{"compound": "trigonal HfSSe", "space_group": "P3m1", "method": "DFT (LDA)", "minimum optical phonon frequency ω_min at the Γ point (imaginary modes negative) [cm-1]": 109.1}
{"compound": "orthorhombic LiW", "space_group": "Pmma", "method": "DFT (r2SCAN)", "enthalpy of formation [eV per atom]": 0.68}